Relaxed structures from a DFT study of these cases:
- an O vacancy with added NH near the interface of HfO2/SiO2 on Si(001) (model 2)
- an O vacancy near the interface of HfO2/SiO2 on Si(001) (model 2)

They can include metastable forms and reference structures, such as a clean host or a free molecule. Learned potentials proposed many of the starting structures, and made any amorphous part.

A periodic cell (H5Hf33NO129Si122, charge -2), relaxed in r2SCAN:
290
Lattice="10.8885 0 0 0 10.8885 0 -0.2638 -0.329 39.0348" pbc="T T T"
O 7.971 7.992 0.162
O 2.77 8.06 0.223
O 2.687 2.575 0.326
Si 9.043 9.179 0.547
Si 7.374 1.637 0.637
Si 1.674 6.896 0.596
Si 1.598 1.426 0.736
Si 8.998 3.441 0.713
Si 6.862 6.886 0.663
Si 3.867 9.186 0.727
Si 3.758 3.715 0.797
Si 10.8 8.03 1.723
Si 5.484 2.532 1.846
Si 8.052 5.245 1.893
Si 10.795 2.534 1.953
Si 2.697 10.726 2.028
Si 8.116 10.762 2.029
Si 2.639 5.315 2.067
Si 5.392 8.034 2.068
Si 9.489 6.643 3.188
Si 4.118 1.207 3.303
Si 1.23 3.944 3.341
Si 6.722 3.922 3.313
Si 1.246 9.34 3.257
Si 9.544 1.147 3.382
Si 4.05 6.631 3.398
Si 6.725 9.436 3.389
Si 2.691 2.578 4.629
Si 8.145 8.009 4.619
Si 8.125 2.556 4.655
Si 5.396 5.255 4.724
Si 10.787 5.32 4.672
Si 2.632 8.011 4.659
Si -0.019 10.679 4.723
Si 5.377 10.759 4.754
Si 1.356 1.196 6.015
Si 9.459 3.93 6.031
Si 1.293 6.649 6.033
Si 6.786 6.648 6.01
Si 3.995 9.365 6.046
Si 6.772 1.226 6.061
Si 4.018 3.914 6.064
Si 9.477 9.341 6.057
Si -0.028 2.563 7.357
Si 5.411 2.576 7.421
Si 2.658 5.296 7.4
Si 8.116 5.292 7.395
Si -0.047 7.991 7.418
Si 5.396 7.994 7.366
Si 2.668 10.732 7.417
Si 8.116 10.729 7.404
Si 9.494 1.217 8.738
Si 6.756 9.34 8.747
Si 4.051 1.195 8.753
Si 1.308 3.923 8.753
Si 6.768 3.955 8.782
Si 9.477 6.628 8.768
Si 4.035 6.657 8.758
Si 1.306 9.366 8.775
Si 2.698 2.569 10.091
Si 8.179 2.615 10.122
Si -0.052 5.277 10.123
Si 5.394 5.309 10.134
Si 2.68 8.013 10.14
Si 8.126 7.992 10.125
Si 5.401 10.706 10.094
Si 10.784 10.693 10.106
Si 1.294 1.186 11.37
Si 6.809 1.181 11.377
Si 4.064 3.913 11.481
Si 6.776 6.644 11.513
Si 1.257 6.677 11.47
Si 9.494 9.296 11.527
Si 4.054 9.385 11.512
Si 9.514 3.972 11.573
Si 0.045 2.525 12.808
Si 5.492 2.504 12.762
Si 2.636 5.294 12.766
Si 8.114 10.739 12.787
Si 2.597 10.757 12.778
Si 10.681 7.817 12.941
Si 5.466 8.054 12.884
Si 8.05 5.27 12.953
Si 9.512 1.183 14.107
Si 3.97 1.293 14.055
Si 4.045 6.625 14.1
Si 1.25 9.3 14.051
Si 1.344 3.919 14.197
Si 6.789 3.748 14.278
Si 6.727 9.55 14.293
Si 8.909 6.427 14.835
Si 4.999 4.868 15.289
Si 2.871 8.221 15.343
Si 3.357 3.157 15.378
Si 10.703 10.545 15.405
Si 10.495 4.824 15.506
Si 4.933 10.619 15.484
Si 8.489 2.609 15.647
H 7.812 5.808 15.728
Si 8.307 8.546 15.726
O 3.95 9.355 15.825
O 9.565 9.539 16.08
N 9.658 3.602 16.216
H 0.508 0.315 16.549
O 0.674 5.503 16.545
H 5.246 5.204 16.724
O 2.279 7.633 16.759
O 7.93 1.674 16.911
O 5.079 0.425 16.983
O 3.755 2.727 16.972
O 7.535 8.469 17.23
Si 1.269 6.613 17.456
Si 4.632 1.715 17.863
O 0.042 7.5 18.073
Si 7.555 1.47 18.449
O 6.04 2.101 18.633
O 2.062 5.742 18.595
Si 7.567 9.143 18.676
O 7.552 -0.149 18.752
O 3.569 1.477 19.12
O 3.987 7.38 19.165
O 4.168 9.938 19.439
O 8.6 2.109 19.546
Si 10.408 7.927 19.51
O 8.855 8.504 19.519
O 6.369 8.534 19.642
Si 3.058 6.187 19.748
Si 4.78 8.54 19.938
Si 3.643 0.344 20.223
O 4.085 5.078 20.296
O 0.588 8.814 20.284
O 10.068 6.587 20.408
O 10.501 3.739 20.67
O 6.684 5.847 20.672
Si 9.638 2.347 20.776
O 10.696 1.069 20.893
O 2.242 -0.1 20.982
O 2.058 6.627 20.98
Si 5.388 5.098 21.252
Hf 8.212 6.901 21.345
O 4.585 0.723 21.476
O 4.249 8.407 21.492
O 5.626 3.567 21.688
Hf 1.967 8.545 21.723
Hf 0.135 5.299 21.8
Si 0.972 0.551 21.876
O 6.995 10.55 21.857
O 8.835 2.33 22.209
O 9.081 8.753 22.291
O 9.077 5.667 22.517
Si 5.641 0.266 22.566
O 6.783 7.971 22.575
O 0.671 10.049 22.712
O 5.046 5.742 22.783
Si 7.641 9.358 22.754
O 1.503 1.695 22.852
O 0.559 7.374 22.982
O 1.998 5.017 23.126
O 10.711 3.973 23.278
O 5.987 1.527 23.545
Hf 5.357 3.617 23.613
Hf 4.898 7.735 23.593
O 2.895 8.206 23.557
O 5.294 10.008 23.699
Hf 9.031 3.195 23.952
Hf 10.38 8.822 24.002
Hf 1.523 3.233 24.123
O 3.628 2.868 24.308
O 7.177 3.962 24.297
O 7.933 9.91 24.256
Hf 1.958 6.548 24.458
O 8.976 7.661 24.958
O 10.68 2.347 25.194
O 3.811 6.527 25.172
Hf 6.575 0.372 25.291
O 8.194 1.802 25.328
O 6.13 7.517 25.25
O 0.719 5.211 25.449
O -0.001 10.209 25.436
O 0.663 7.805 25.63
O 5.197 4.371 25.864
O 9.087 4.451 25.931
O 1.962 3.205 26.149
Hf 9.984 6.303 26.127
Hf 9.759 0.783 26.323
O 5.78 1.943 26.257
Hf 3.879 2.748 26.402
Hf 7.138 3.585 26.419
Hf 7.554 8.543 26.353
O 5.613 10.023 26.474
O 8.15 10.476 26.644
Hf 5.169 6.311 26.743
Hf 0.18 3.672 27.041
Hf 1.168 9.378 27.136
O 3.07 8.786 27.234
O 3.308 0.978 27.288
O 6.822 5.223 27.54
O 8.993 7.552 27.455
O 9.714 2.281 27.704
O 6.328 7.767 27.798
O 0.067 0.026 27.9
O 10.667 5.508 27.898
O 3.835 6.218 28.249
Hf 4.445 10.142 28.165
O 7.255 2.8 28.329
O 3.832 3.525 28.307
O 0.741 7.981 28.485
O 1.075 2.739 28.576
O 6.436 10.137 29.085
Hf 2.88 1.911 29.178
O 2.331 10.013 29.236
Hf 9.921 7.098 29.29
Hf 2.712 7.723 29.281
O 4.583 0.858 29.471
Hf 10.511 1.354 29.465
Hf 7.152 4.494 29.529
Hf 6.59 1.272 29.581
O 4.467 8.596 29.636
O 8.606 0.762 29.673
O 8.849 5.444 29.776
Hf 6.424 8.137 29.818
Hf 4.125 4.799 29.995
O 5.925 6.048 29.992
O 8.56 8.432 30.052
O 5.627 3.211 30.253
O 1.512 1.239 30.502
O 2.707 6.04 30.53
O 2.889 3.292 30.817
O 10.504 10.463 30.812
O -0.162 6.411 30.999
O 10.483 2.817 31.067
O 1.805 8.213 31.11
Hf 1.64 10.181 31.207
Hf 8.522 10.296 31.248
O 7.835 3.781 31.37
O 6.968 1.099 31.52
Hf 9.69 4.693 31.578
O 6.788 9.148 31.66
Hf 1.386 2.716 32.035
O 4.948 4.767 32.136
O 3.393 10.353 32.079
Hf 6.113 2.882 32.31
Hf 1.538 6.513 32.268
O 0.79 4.569 32.499
O 5.311 7.463 32.659
O 1.147 0.73 32.921
O 4.624 1.653 32.852
Si 6.182 8.75 33.124
Si 4.729 6.018 33.181
O 8.854 10.34 33.218
Si 4.199 0.16 33.277
O 9.003 5.368 33.283
O 3.156 6.208 33.39
O 0.558 7.592 33.594
O 5.366 10.009 33.733
O 6.552 3.318 34.172
O 7.402 8.428 34.154
Si 1.688 0.923 34.438
O 1.605 2.621 34.381
O 5.626 5.764 34.49
O 3.178 0.35 34.566
Si 8.545 9.536 34.596
Si 9.247 5.137 34.854
O 10.203 3.812 34.998
Si 0.031 7.642 35.105
Si 6.397 4.534 35.205
O 9.911 8.908 35.222
Si 0.816 3.573 35.531
O 10.024 6.364 35.529
O 0.774 0.398 35.642
O 1.636 4.916 35.748
O 7.881 4.956 35.685
O 7.9 10.402 35.815
O 1.333 7.548 36.101
O 5.484 4.247 36.499
Si 1.947 6.176 36.748
O 0.753 2.666 36.861
O 3.568 6.189 36.902
Si 0.246 1.127 37.009
O 9.534 1.084 37.07
Si 8.358 -0.018 37.296
Si 4.695 5.194 37.549
O 7.133 0.687 38.104
O 1.169 5.88 38.148
O 9.008 9.646 38.154
O 0.87 0.452 38.322
H 9.106 3.487 38.356
O 5.782 6.066 38.361
O 3.925 4.134 38.462
H 4.23 9.448 38.549

A periodic cell (H5Hf33NO129Si122, charge -1, net moment 1 μB), relaxed in r2SCAN:
290
Lattice="10.8885 0 0 0 10.8885 0 -0.2638 -0.329 39.0348" pbc="T T T"
O 7.984 7.937 0.147
O 2.782 8.008 0.213
O 2.7 2.525 0.308
Si 9.05 9.132 0.517
Si 7.376 1.585 0.62
Si 1.68 6.847 0.57
Si 6.871 6.834 0.64
Si 1.607 1.377 0.704
Si 9.006 3.384 0.687
Si 3.884 9.132 0.7
Si 3.771 3.669 0.764
Si 10.809 7.979 1.694
Si 5.492 2.482 1.819
Si 10.805 2.479 1.927
Si 8.062 5.186 1.864
Si 2.648 5.262 2.038
Si 5.405 7.979 2.048
Si 2.709 10.672 1.992
Si 8.127 10.708 2.007
Si 9.505 6.579 3.15
Si 1.262 9.282 3.223
Si 4.132 1.147 3.267
Si 1.245 3.883 3.309
Si 6.736 3.864 3.286
Si 9.56 1.087 3.357
Si 4.063 6.571 3.37
Si 6.742 9.374 3.364
Si 2.707 2.513 4.591
Si 8.137 2.494 4.625
Si 10.801 5.257 4.637
Si 8.163 7.936 4.579
Si 2.645 7.951 4.627
Si 5.409 5.191 4.694
Si -0.001 10.614 4.692
Si 5.391 10.698 4.719
Si 1.38 1.127 5.978
Si 6.786 1.157 6.028
Si 4.035 3.841 6.029
Si 9.476 3.866 5.997
Si 1.308 6.582 5.996
Si 6.809 6.578 5.973
Si 4.012 9.303 6.011
Si 9.496 9.259 6.013
Si -0.007 2.491 7.311
Si 5.422 7.93 7.317
Si 5.423 2.501 7.391
Si 2.673 5.223 7.356
Si 8.13 5.218 7.367
Si -0.032 7.916 7.386
Si 8.132 10.64 7.351
Si 2.692 10.669 7.387
Si 4.07 1.126 8.739
Si 9.522 1.118 8.665
Si 1.329 3.844 8.709
Si 6.79 3.865 8.749
Si 4.072 6.577 8.692
Si 9.493 6.554 8.741
Si 1.333 9.289 8.732
Si 6.767 9.274 8.712
Si 8.199 2.477 10.05
Si 2.711 2.506 10.071
Si -0.046 5.172 10.082
Si 5.409 5.23 10.082
Si 2.74 7.945 10.069
Si 8.127 7.92 10.089
Si -0.06 10.638 10.056
Si 5.42 10.632 10.081
Si 1.316 1.121 11.36
Si 6.834 1.098 11.373
Si 1.355 6.552 11.357
Si 9.531 3.802 11.491
Si 4.081 3.858 11.452
Si 6.769 6.567 11.465
Si 4.074 9.303 11.492
Si 9.47 9.294 11.451
Si 5.526 2.465 12.722
Si -0.004 7.899 12.706
Si 0.056 2.418 12.828
Si 8.094 5.146 12.801
Si 2.666 5.222 12.772
Si 2.642 10.706 12.762
Si 8.124 10.673 12.835
Si 5.459 7.954 12.872
Si 4.053 1.217 14.045
Si 9.61 6.439 13.976
Si 4.032 6.576 14.135
Si 1.299 9.284 14.089
Si 9.518 1.112 14.185
Si 6.83 3.723 14.237
Si 1.425 3.789 14.196
Si 6.739 9.403 14.29
Si 5.043 4.822 15.276
Si 3.428 3.079 15.354
Si 10.603 4.858 15.383
Si 2.889 8.196 15.41
Si 10.624 10.377 15.458
Si 4.998 10.567 15.529
Si 8.493 2.656 15.645
O 3.977 9.332 15.861
Si 8.093 8.504 15.985
O 9.535 9.273 16.046
N 9.504 3.868 16.079
H 8.274 7.047 16.173
O 0.664 5.62 16.462
H 0.41 0.082 16.647
H 5.327 5.147 16.706
O 2.225 7.707 16.822
O 5.128 0.444 16.996
O 8.023 1.765 16.97
O 3.724 2.688 16.955
O 7.239 8.944 17.331
Si 1.235 6.639 17.5
Si 4.652 1.739 17.871
O 0 7.427 18.194
Si 7.57 1.65 18.511
O 6.042 2.269 18.566
O 2.09 5.75 18.574
Si 7.499 9.379 18.843
O 7.507 0.084 18.976
O 3.614 1.511 19.137
O 3.996 7.416 19.214
O 8.877 8.713 19.413
O 4.109 9.964 19.471
O 8.615 2.344 19.556
Si 10.327 7.993 19.579
Si 3.035 6.23 19.768
O 6.352 8.663 19.789
Si 4.752 8.592 20.01
Si 3.615 0.384 20.254
O 4.05 5.129 20.346
O 0.558 8.853 20.313
O 9.928 6.698 20.545
O 10.531 3.899 20.657
O 6.665 5.893 20.75
Si 9.649 2.52 20.806
O 10.684 1.222 20.934
O 2.193 -0.026 20.982
O 1.992 6.669 20.971
Si 5.35 5.154 21.309
O 4.549 0.747 21.515
O 4.2 8.454 21.55
Hf 8.178 6.823 21.616
O 5.58 3.619 21.72
Hf 1.911 8.61 21.77
O 6.965 10.581 21.823
Si 0.947 0.639 21.904
Hf 0.198 5.392 21.855
O 8.812 2.516 22.212
O 9.058 8.735 22.265
Si 5.647 0.316 22.577
O 9.074 5.569 22.747
O 6.774 8.035 22.685
Si 7.658 9.429 22.733
O 0.611 10.123 22.708
O 5.029 5.809 22.833
O 1.537 1.727 22.902
O 0.521 7.45 23.021
O -0.076 3.961 23.208
O 2.027 5.123 23.177
O 6.029 1.585 23.526
O 2.864 8.296 23.608
Hf 5.354 3.636 23.652
Hf 4.872 7.792 23.66
O 5.347 10.077 23.745
Hf 9.06 3.4 23.949
Hf 1.572 3.292 24.148
Hf 10.319 8.943 24.061
O 8.094 10.094 24.149
O 3.64 2.856 24.33
O 7.156 4.061 24.32
Hf 1.931 6.646 24.518
O 8.926 7.789 25.029
O -0.169 2.483 25.227
O 3.797 6.597 25.201
Hf 6.644 0.437 25.27
O 8.225 1.921 25.298
O 6.12 7.566 25.317
O 0.657 5.316 25.448
O 0.045 10.334 25.438
O 0.622 7.917 25.67
O 5.177 4.39 25.896
O 9.075 4.554 25.95
O 5.803 1.971 26.238
O 2.009 3.374 26.17
Hf 9.945 6.408 26.169
Hf 9.775 0.897 26.303
Hf 3.875 2.728 26.436
Hf 7.141 3.635 26.425
Hf 7.468 8.61 26.486
O 5.687 10.053 26.478
O 8.181 10.546 26.599
Hf 5.15 6.315 26.77
Hf 0.2 3.771 27.056
O 3.268 0.929 27.203
Hf 1.191 9.499 27.163
O 3.066 8.768 27.297
O 8.931 7.607 27.529
O 6.825 5.271 27.552
O 9.705 2.383 27.704
O 0.038 0.109 27.899
O 10.687 5.612 27.924
O 6.225 7.796 27.88
O 3.79 6.153 28.241
Hf 4.484 10.113 28.164
O 7.247 2.84 28.332
O 3.817 3.424 28.345
O 0.729 8.114 28.522
O 1.086 2.753 28.552
O 6.43 10.107 29.121
Hf 2.8 1.757 29.157
Hf 2.7 7.649 29.243
O 2.351 10.275 29.201
Hf 9.905 7.173 29.328
O 4.618 0.883 29.374
Hf 10.458 1.416 29.458
Hf 7.142 4.528 29.544
O 8.587 0.75 29.619
Hf 6.594 1.297 29.561
O 4.39 8.6 29.674
O 8.835 5.5 29.784
Hf 6.343 8.116 29.931
Hf 4.078 4.693 30.004
O 5.862 6.023 30.005
O 8.486 8.421 30.124
O 5.644 3.196 30.268
O 1.399 1.275 30.526
O 2.663 5.985 30.502
O 2.883 3.199 30.836
O 10.471 10.443 30.787
O -0.18 6.479 31.026
O 10.435 2.875 31.058
O 1.844 8.238 31.059
Hf 1.608 10.21 31.183
Hf 8.491 10.309 31.233
O 7.827 3.836 31.385
O 7.007 1.126 31.498
Hf 9.674 4.752 31.586
O 6.719 9.242 31.686
Hf 1.338 2.731 32.035
O 3.366 10.434 32.045
O 4.912 4.714 32.149
Hf 1.548 6.547 32.247
Hf 6.135 2.872 32.321
O 0.79 4.607 32.486
O 5.402 7.403 32.552
O 1.094 0.722 32.907
O 4.723 1.601 32.939
Si 4.744 6.005 33.144
Si 6.163 8.731 33.129
O 8.849 10.337 33.205
Si 4.178 0.137 33.299
O 8.997 5.416 33.298
O 3.185 6.281 33.353
O 0.586 7.625 33.592
O 5.249 9.893 33.78
O 7.397 8.421 34.141
O 6.617 3.353 34.161
Si 1.64 0.912 34.418
O 1.563 2.612 34.365
O 5.623 5.782 34.472
O 3.127 0.341 34.559
Si 8.547 9.527 34.575
Si 9.244 5.167 34.864
O 10.178 3.824 35.003
Si 0.049 7.655 35.099
Si 6.414 4.562 35.188
O 9.91 8.906 35.215
Si 0.792 3.568 35.521
O 10.056 6.372 35.535
O 0.722 0.39 35.622
O 1.637 4.901 35.726
O 7.878 5.018 35.703
O 7.895 10.39 35.797
O 1.35 7.546 36.101
O 5.486 4.236 36.464
Si 1.947 6.159 36.725
O 0.731 2.656 36.852
O 3.566 6.164 36.897
Si 0.224 1.116 36.995
O 9.514 1.067 37.094
Si 8.35 -0.052 37.281
Si 4.693 5.162 37.523
O 7.116 0.63 38.098
O 1.167 5.844 38.124
O 9.004 9.605 38.132
O 0.869 0.422 38.292
H 9.116 3.441 38.335
O 5.779 6.026 38.35
O 3.937 4.087 38.434
H 4.253 9.388 38.523

A periodic cell (H5Hf33NO129Si122, charge -1, net moment 1 μB), relaxed in r2SCAN:
290
Lattice="10.8885 0 0 0 10.8885 0 -0.2638 -0.329 39.0348" pbc="T T T"
O 7.956 7.979 0.177
O 2.751 8.055 0.233
O 2.67 2.566 0.334
Si 9.028 9.168 0.548
Si 7.358 1.621 0.63
Si 1.658 6.884 0.585
Si 1.579 1.416 0.73
Si 8.979 3.429 0.709
Si 6.845 6.873 0.668
Si 3.851 9.178 0.729
Si 3.748 3.704 0.789
Si 10.784 8.015 1.724
Si 5.468 2.518 1.844
Si 10.777 2.524 1.95
Si 8.035 5.229 1.895
Si 2.678 10.717 2.027
Si 8.099 10.751 2.031
Si 2.624 5.305 2.06
Si 5.374 8.024 2.071
Si 9.469 6.628 3.188
Si 4.098 1.197 3.302
Si 1.213 3.934 3.335
Si 6.702 3.91 3.314
Si 1.226 9.33 3.255
Si 9.525 1.14 3.382
Si 4.029 6.622 3.397
Si 6.707 9.426 3.39
Si 2.671 2.568 4.627
Si 8.121 7.992 4.618
Si 8.104 2.546 4.656
Si 5.374 5.245 4.722
Si 10.77 5.308 4.672
Si 2.611 8.002 4.659
Si 10.849 10.669 4.721
Si 5.356 10.749 4.755
Si 1.335 1.186 6.015
Si 9.435 3.924 6.032
Si 1.274 6.638 6.034
Si 6.753 6.641 6.016
Si 9.458 9.322 6.048
Si 3.97 9.358 6.048
Si 6.751 1.214 6.061
Si 3.998 3.903 6.062
Si 5.389 2.565 7.421
Si 10.837 2.553 7.354
Si 2.641 5.285 7.4
Si 8.089 5.287 7.398
Si 5.358 7.987 7.377
Si 10.822 7.983 7.417
Si 2.648 10.727 7.422
Si 8.091 10.701 7.392
Si 9.47 1.187 8.715
Si 1.288 3.914 8.746
Si 4.031 1.19 8.761
Si 6.741 3.947 8.782
Si 3.999 6.647 8.778
Si 9.448 6.633 8.767
Si 6.722 9.334 8.75
Si 1.288 9.353 8.779
Si 2.676 2.57 10.093
Si 8.147 2.57 10.087
Si 5.374 5.305 10.145
Si 10.804 5.264 10.104
Si 8.086 7.986 10.132
Si 5.373 10.697 10.109
Si 10.779 10.697 10.099
Si 2.645 8.009 10.174
Si 1.293 1.172 11.375
Si 6.769 1.192 11.389
Si 4.021 3.932 11.486
Si 9.503 3.902 11.503
Si 1.208 6.643 11.49
Si 6.761 6.628 11.537
Si 4.051 9.364 11.542
Si 9.415 9.364 11.507
Si 8.081 -0.093 12.836
Si 0.048 2.525 12.796
Si 5.455 2.534 12.757
Si 2.607 5.303 12.805
Si 2.596 10.754 12.791
Si 8.092 5.206 12.883
Si 5.467 8.04 12.936
Si 10.677 7.95 12.902
Si 3.97 1.294 14.078
Si 9.499 1.26 14.136
Si 3.997 6.651 14.148
Si 1.23 9.362 14.134
Si 1.331 3.9 14.218
Si 6.764 3.787 14.263
Si 6.742 9.547 14.335
Si 9.196 6.689 14.475
H 7.694 6.487 14.937
Si 4.986 4.899 15.31
Si 3.365 3.157 15.418
Si 10.48 4.936 15.444
Si 2.832 8.245 15.422
Si 4.936 10.622 15.521
Si 10.713 10.674 15.464
Si 8.437 2.713 15.656
Si 8.402 8.655 15.786
O 3.938 9.37 15.849
N 9.463 3.883 16.174
O 9.587 9.706 16.215
O 0.698 5.603 16.442
H 0.579 0.477 16.547
H 5.274 5.231 16.737
O 2.208 7.722 16.843
O 7.962 1.756 16.923
O 5.079 0.446 16.999
O 3.765 2.738 17.002
O 7.604 8.431 17.229
Si 1.242 6.619 17.498
Si 4.641 1.725 17.905
O -0.028 7.377 18.17
Si 7.572 1.479 18.458
O 6.058 2.115 18.641
O 2.081 5.703 18.561
O 7.53 -0.149 18.677
Si 7.579 9.136 18.684
O 3.58 1.486 19.15
O 3.934 7.404 19.152
O 4.17 9.947 19.436
O 8.631 2.085 19.548
O 8.876 8.584 19.517
Si 10.354 7.902 19.592
O 6.343 8.518 19.576
Si 3.053 6.178 19.738
Si 4.769 8.539 19.928
Si 3.638 0.333 20.243
O 4.121 5.109 20.28
O 0.596 8.768 20.296
O 9.996 6.588 20.544
O 10.504 3.785 20.616
Si 9.649 2.389 20.792
O 6.735 5.806 20.75
O 2.229 -0.117 20.973
O 10.715 1.123 20.965
O 2.031 6.575 20.968
Si 5.391 5.097 21.284
O 4.578 0.696 21.499
O 4.257 8.388 21.485
Hf 8.242 6.744 21.608
O 5.582 3.555 21.692
Hf 1.959 8.522 21.745
Hf 0.233 5.265 21.824
O 6.991 10.491 21.768
Si 0.996 0.547 21.912
O 8.804 2.424 22.195
O 9.109 8.661 22.272
Si 5.683 0.238 22.541
O 6.818 7.961 22.638
O 9.136 5.479 22.744
Si 7.697 9.359 22.702
O 0.667 10.028 22.707
O 5.059 5.749 22.803
O 1.606 1.623 22.91
O 0.566 7.367 23.005
O -0.037 3.813 23.151
O 2.051 5.026 23.157
O 6.067 1.508 23.492
Hf 5.386 3.555 23.625
Hf 4.916 7.724 23.625
O 2.913 8.209 23.566
O 5.375 9.999 23.704
Hf 9.088 3.323 23.924
Hf 10.373 8.861 24.047
Hf 1.606 3.205 24.138
O 8.099 10.03 24.124
O 3.675 2.789 24.323
O 7.183 3.994 24.293
Hf 1.961 6.564 24.489
O 8.957 7.723 25.005
Hf 6.669 0.377 25.246
O -0.138 2.41 25.22
O 3.824 6.534 25.186
O 8.254 1.857 25.279
O 6.149 7.505 25.288
O 0.667 5.238 25.405
O 0.069 10.261 25.434
O 0.661 7.839 25.65
O 5.208 4.342 25.881
O 9.097 4.486 25.928
Hf 9.972 6.34 26.145
O 5.83 1.923 26.201
O 2.04 3.32 26.159
Hf 9.799 0.832 26.294
Hf 3.911 2.691 26.429
Hf 7.168 3.583 26.408
Hf 7.501 8.55 26.451
O 5.705 10.005 26.455
O 8.205 10.483 26.576
Hf 5.172 6.268 26.755
Hf 0.221 3.707 27.036
O 3.31 0.895 27.213
Hf 1.21 9.439 27.158
O 3.093 8.733 27.282
O 6.85 5.222 27.536
O 8.958 7.548 27.503
O 9.723 2.323 27.692
O 0.055 0.05 27.896
O -0.176 5.549 27.897
O 6.259 7.753 27.852
Hf 4.505 10.083 28.145
O 3.821 6.126 28.24
O 7.254 2.791 28.319
O 3.844 3.398 28.339
O 1.106 2.698 28.537
O 0.752 8.049 28.509
O 6.456 10.079 29.099
Hf 2.835 1.742 29.158
Hf 2.728 7.632 29.247
O 2.359 10.194 29.198
Hf 9.925 7.122 29.307
O 4.632 0.835 29.391
Hf 10.485 1.369 29.452
Hf 7.162 4.486 29.53
O 8.606 0.723 29.631
Hf 6.609 1.26 29.566
O 4.429 8.571 29.66
O 8.863 5.444 29.763
Hf 6.383 8.088 29.897
Hf 4.104 4.679 29.999
O 5.9 5.996 29.996
O 8.522 8.39 30.098
O 5.659 3.168 30.265
O 1.435 1.237 30.52
O 2.69 5.966 30.505
O 2.898 3.184 30.822
O 10.491 10.419 30.796
O 10.463 2.837 31.047
O -0.165 6.438 31.013
O 1.857 8.204 31.061
Hf 1.627 10.174 31.184
Hf 8.511 10.28 31.24
O 7.844 3.796 31.377
O 7.013 1.09 31.505
Hf 9.692 4.711 31.576
O 6.753 9.185 31.676
Hf 1.361 2.702 32.03
O 4.933 4.701 32.143
O 3.378 10.396 32.051
Hf 1.555 6.517 32.245
Hf 6.147 2.851 32.322
O 0.801 4.574 32.483
O 5.387 7.392 32.58
O 1.115 0.71 32.916
O 4.71 1.594 32.911
Si 6.177 8.712 33.126
Si 4.746 5.982 33.151
O 8.85 10.325 33.213
Si 4.19 0.124 33.291
O 9.004 5.385 33.283
O 3.183 6.234 33.358
O 0.587 7.605 33.582
O 5.286 9.902 33.761
O 6.595 3.323 34.176
O 7.403 8.408 34.151
Si 1.662 0.904 34.429
O 1.586 2.603 34.376
O 5.621 5.755 34.48
O 3.149 0.328 34.56
Si 8.547 9.519 34.587
Si 9.25 5.147 34.851
O 10.194 3.811 34.994
Si 0.049 7.644 35.089
Si 6.412 4.54 35.201
O 9.916 8.899 35.215
Si 0.805 3.562 35.523
O 10.052 6.361 35.519
O 0.749 0.387 35.641
O 1.639 4.899 35.745
O 7.886 4.988 35.692
O 7.897 10.382 35.812
O 1.347 7.543 36.094
O 5.497 4.245 36.496
Si 1.944 6.165 36.736
O 0.736 2.659 36.859
O 3.563 6.174 36.909
Si 0.228 1.12 37.004
O 9.516 1.076 37.084
Si 8.346 -0.033 37.291
Si 4.692 5.178 37.542
O 7.117 0.665 38.106
O 1.161 5.874 38.14
O 8.994 9.634 38.161
O 0.854 0.445 38.321
H 9.089 3.484 38.356
O 5.767 6.053 38.373
O 3.929 4.111 38.456
H 4.218 9.443 38.555
